With optB88-vdW, we obtain for Nb3B4 [#71] a DOS within ~0.2 eV of EF of 0.299 states/eV per atom.
Calculations on PdFe2Te4 [#12] with rMS-RPBEl yield a DOS within ~0.2 eV of EF of 0.556 states/eV per atom, a spin polarization near the Fermi level of -19.17 % and a largest single-site spin moment (m_max) of 1.408 Bohr magnetons.